{"formula": "c-In2O3", "case": "Zn_In, +1 charge state, total spin 1, In site with 6 bonds to O averaging 2.19 Å, approximate point group C2", "xc": "PBEsol on HSE06 geometries", "remark": "a lower, rearranged state exists", "total net spin on indium atoms [electrons]": -0.04, "total net spin on oxygen atoms [electrons]": 1.99, "total net spin on zinc atoms [electrons]": 0.04}